Computed values

Q: What does DFT-LDA give for Bi4Hf5 [I4/m, No. 87] (-1.6% biaxial strain in the (001) plane)?
A: The near-Fermi-level density of states (DOS, window half-width ≈ 0.2 eV) is 1.154 states/eV per atom.

Task: estimate the HSE result for CuPdLa2Sb2O2 [P-4m2, No. 115].
Answer: near-Fermi-level density of states (DOS, window half-width ≈ 0.2 eV) 0.312 states/eV per atom

Task: estimate the WC result for InAl5Sb2As4 [P3m1, No. 156].
Answer: me* 0.07 mₑ

Q: What does PET-OMAD-S (machine-learned potential) give for PbSnMo6 [Pm-3, No. 200] (-0.75% biaxial strain in the (001) plane)?
A: The strain energy is 2.808 meV atom⁻¹ and the average in-plane stress (tensile positive) is -3.668 GPa.